According to PBE0-D3(BJ) on r2SCAN+rVV10 geometries, the reaction Si-N + NH3 → Si-NH2 + H-N of one molecule with one Si-N bond in amorphous SiBCN (hydrogen content 8 at.%, cell composition Si28B24N54C8H10) (at one 1.74 Å bond picked as typical, with the attacked Si bonded to 4 N, and the leaving N to 1 B and 2 Si at angles of 116° and 121° to the bond) (remark: barely checked against measurements; the glass is a bond-switching model; other bonds change too; this glass's gap and easiest reactions may be those of defects; probably about 0.2 eV too low, to judge by coupled cluster on molecules; the attacked bond doesn't fully break) has a transition state energy ETS (referenced to the free gas and pristine glass) of 2.12 eV and an E_act with respect to the molecule's most favorable state next to the bond of 1.95 eV.
At the r2SCAN level, an O atom (bonded to 2 In and 3 Zn; 3.41 Å from the defect) at interstitial H (charge -1; as a hydroxyl; nearest metals Zn at 2.5 Å, Zn at 2.5 Å, Zn at 2.6 Å, Zn at 2.6 Å and In at 2.7 Å) in non-crystalline In-Zn oxide of metal composition In:Zn = 1:2 (remark: not checked against measurements; a learned potential made the glass; it may ionize in a larger cell; metals trap two of the electrons, and in HSE06 such forms are almost never as stable as charge +1; without the cell's charged background, about 0.2 eV higher per unit of positive charge; with the core hole its sign may differ) shows an O 1s XPS binding energy shift (initial-state approximation) referenced to the mean of all O sites in the defect-free film of -0.30 eV and an initial-state oxygen 1s core-electron binding energy minus that of the same atom without the defect of -0.32 eV.
According to PBEsol on r2SCAN+rVV10 geometries, an isolated slab with 6 metal-atom layers built from bulk ferroelectric Pca21 ZrO2 in the (100) orientation (polar axis c, 1×2 cell, bare, doped with 1 Al for Zr and 1 interstitial H per 51 Å² cell, dopants in the second cation layer) (remark: not checked against measurements; the doped film is only metastable) has an energy of solution of aluminum from corundum and H2O, forming monoclinic ZrO2 of 0.192 eV per Al and a dopant-induced shift in the vacuum-level step ΔE_vac (dopant side minus far side) of -0.30 eV.
At the rev-vdW-DF2 level, the reaction CF3C(O)2CHC(CF3)O* → hfac* + O* on Ir(111) (hfac: hexafluoroacetylacetonate) (remark: this method missed its lab check) shows an energy barrier for the surface reaction from the adsorbed initial state of 0.67 eV.
According to HSE06, substitutional Fe on the Al site in α-Al2O3 (No. 167) (net spin 4 μB at charge -1 and 3 μB at charge -2) has a mass-weighted atomic displacement between the relaxed -1 and -2 charge states of 1.48 amu^½ Å and a maximum atomic displacement between charge states -1 and -2 of 0.12 Å.
At the r2SCAN+rVV10 level, W-site N in free-standing WSi2N4 single layer (remark: such values missed their lab check) shows a (1+/0) CTL above the VBM of 0.05 eV, a (1+/0) CTL below the CBM of 2.19 eV, a (+1/0) charge transition level relative to the vacuum level of -5.17 eV, a (0/1-) CTL above the VBM of 1.07 eV, a (0/1-) CTL below the CBM of 1.17 eV and a (0/-1) charge transition level relative to the vacuum level of -4.15 eV.
At the ωB97M-V//ωB97X-D3(BJ) level, the gas-phase dissociative ionization e⁻ + SiH3(NEt2) → SiH2(NEt2)⁺ + H + 2 e⁻ (remark: not checked against measurements) shows a thermodynamic threshold energy at 0 K of 9.83 eV.
According to scalar-relativistic r2SCAN, a two-atom system of uncharged Ga and Kr in free space (lowest electronic state found, spin-unrestricted) has a difference between the numbers of majority- and minority-spin electrons at 1.2 Å of 1, a difference between the numbers of majority- and minority-spin electrons at 1.3 Å of 1, a difference between the numbers of majority- and minority-spin electrons at 1.4 Å of 1, a difference between the numbers of majority- and minority-spin electrons at 1.5 Å of 1, a difference between the numbers of majority- and minority-spin electrons at 1.6 Å of 1 and a difference between the numbers of majority- and minority-spin electrons at 1.8 Å of 1.
According to r2SCAN, CsCl-type MgAg (r2SCAN structure) has a vF (Fermi-surface average) of 14.0 ×10⁵ m/s.
According to r2SCAN+rVV10, the reaction Ru(EtCp)2 → C14H17Ru* + H* (by C-H scission; Ru(EtCp)2 = bis(ethylcyclopentadienyl)ruthenium) at a full inhibitor layer of ethanol (bound by EtOH → C2H5O* + ½ H2; 6.7 per nm²), less one molecule per cell, on bare W(110) slab (1.48 nm² cell) (remark: the reference layer relaxed to a lower form) has a r‡(C–H) for the reacting atoms of 1.57 Å, a r‡(H–W) for the reacting atoms of 2.08 Å and a r‡(C–W) for the reacting atoms of 2.45 Å.
At the scalar-relativistic PBE0 level, a two-atom system of uncharged Li and Sr in free space (lowest electronic state found, relative to the separate atoms) (remark: not checked against measurements) shows an interaction energy ΔE_int at 0.8 Å of 75.68 eV, an interaction energy ΔE_int at 0.9 Å of 52.15 eV, an interaction energy ΔE_int at 1 Å of 36.30 eV, an interaction energy ΔE_int at 1.1 Å of 25.38 eV, an interaction energy ΔE_int at 1.2 Å of 17.88 eV and an interaction energy ΔE_int at 1.3 Å of 12.77 eV.
According to transition-state theory on HSE06-D3(BJ)//r2SCAN+rVV10, the reaction N-H* + MoO2Cl2 → N-MoO2Cl* + HCl at a full inhibitor layer of 1,2-ethanedithiol (bound by ethanedithiol + NH2* → C2H5S2* + NH3; 3.4 per nm²), less one molecule per cell, on amorphous Si3N4 with surface densities of 4.3 NH2 and 4.3 NH per nm² (1.16 nm² cell, gas at 10 Pa) (remark: not checked against measurements; an unconfirmed saddle; its edge-sharing tetrahedra may be unusually reactive; one patch of a glass that a learned potential made; the reference layer relaxed to a lower form; the slab has a lower form; with estimated vibrations) has a log k (base 10, k in s⁻¹) for the surface reaction from the adsorbed state at 400 °C of 5.7.
According to r2SCAN, Li on Zr's site in monoclinic ZrO2 (P21/c) (net spin 0 μB at charge -1 and 1 μB at charge -2) (remark: one charge is never the lowest (negative U); one vibration describes it poorly; the host also self-traps holes; from an extrapolated curve; such barriers missed their lab check, and real ones can be far lower) has a classical hole-capture energy barrier from the crossing of the configuration-coordinate curves, initial charge -2 of 0.57 eV and a Marcus barrier for valence-band hole capture by the -2 charge state of 0.34 eV.
According to r2SCAN (VASP), Ti_Ge at the (0001) I3 (T2) stacking fault in Ge (No. 194) (charge 0) has a QTAIM charge of Ti in the site adjacent to the fault plane of 1.3 e, a d_min(Ti–Ge) at the site closest to the fault plane of 2.508 Å, a distance of the Ti atom from its nominal position when occupying the site nearest the fault plane of 0.03 Å, a titanium Bader net charge away from the fault (bulk-like site) of 1.3 e, a distance from Ti to its nearest Ge neighbor in the bulk-like region far from the fault of 2.510 Å and a distance of the Ti atom from its ideal site in the bulk-like region far from the fault of 0.01 Å.
According to r2SCAN-D4//ωB97X-D3(BJ), the gas-phase dissociative electron attachment e⁻ + TeEt2 → TeEt + C2H5⁻ (remark: not checked against measurements) has a thermodynamic threshold energy at 0 K of 2.37 eV.
According to rev-vdW-DF2, Co(0001) with adsorbed Si(CH3)2 (remark: this method missed its lab check) has a reaction energy to form it from the gases CH4, SiH4 and H2 of -0.54 eV.
According to r2SCAN+rVV10//rev-vdW-DF2, Ti(CH3NCH2)(N(CH3)2)* on Al-terminated Al3Ti(110) (remark: the same calculation in rev-vdW-DF2 missed its lab check; may include the slab's own magnetism; the program warned about an electronic state) has a formation energy w.r.t. Ti(s) + CH4(g) + NH3(g) + H2(g) of 1.82 eV.
At the HSE06 on r2SCAN geometries level, an O atom (bonded to 1 Ga and 3 Zn at 1.84 to 2.11 Å) in amorphous oxide with a metal composition of In:Ga:Zn = 2:1:3 (defect-free, quenched sample 2) (remark: such values missed their lab check; a learned potential made the glass) shows a ¹⁷O quadrupolar coupling constant C_Q of -2.70 MHz.
According to r2SCAN ΔSCF on r2SCAN+rVV10 geometries, an N atom (in C8H25HfN4; bonded to H, 2 C and Hf) of reacted Hf(NMe2)4 (turned into C8H25HfN4 (with H from the slab, on O and Ti)) on hydroxylated anatase TiO2(001) at a terminal OH coverage of 4.7 nm⁻² (coverage 0.78 per nm²) (remark: its lab check passed, but had no case like this; the real surface's full reconstruction is left out; other products may be lower) has an EB(N 1s) (adsorbate-free surface E_vac = 0, calibrated to one experimental line) of 405.10 eV.
According to r2SCAN, Sn-doped monoclinic Hf0.5Zr0.5O2 (P21/c) with 6.25% of cation sites doped and uncompensated O vacancies on 3.12% of O sites (stress-free, one quasi-random Hf15Zr15Sn2O62 cell) (remark: not checked against measurements) has a ΔE vs. Pca2_1 of -33.1 meV per formula unit.
At the HSE06 on r2SCAN geometries level, a Zn atom (bonded to 4 O; 2.72 Å from the defect) at interstitial H (charge -1; as a hydroxyl; nearest metals Zn at 2.4 Å, In at 2.5 Å, Zn at 2.7 Å, Zn at 2.7 Å and In at 2.9 Å) in amorphous oxide with a metal composition of In:Ga:Zn = 2:1:2 (remark: such values missed their lab check; a learned potential made the glass; metals trap two of the electrons, and in HSE06 such forms are almost never as stable as charge +1; includes a lasting rearrangement of the glass) shows an electric quadrupole interaction constant C_Q(⁶⁷Zn) of 13.8 MHz.
At the PBEsol level, Mg2Hg (No. 62) (r2SCAN structure, axes b < a < c) shows a vF (Fermi-surface average) of 10.0 ×10⁵ m/s.
According to HSE06, Zn in an interstitial position in 2H-MoS2 (No. 194) (with the pure elements as reservoirs) (remark: a lower state may be missing; not checked against measurements) has an E_form (EF at midgap) of 1.60 eV, a most stable charge state with the Fermi level at midgap of 1 e, a formation energy at the VBM for charge state +2 of 0.30 eV, a formation energy at the VBM for charge state +1 of 0.88 eV and a formation energy at the VBM for charge state 0 of 1.78 eV.
At the scalar-relativistic ωB97M-V level, an isolated pair of neutral He and Mg atoms (lowest electronic state found, relative to the separate atoms) (remark: not checked against measurements) shows an interaction energy ΔE_int at 0.25 Å of 395.7 eV, an interaction energy ΔE_int at 0.3 Å of 273.4 eV, an interaction energy ΔE_int at 0.35 Å of 200.3 eV, an interaction energy ΔE_int at 0.4 Å of 154.1 eV, an interaction energy ΔE_int at 0.45 Å of 122.3 eV and an interaction energy ΔE_int at 0.5 Å of 98.43 eV.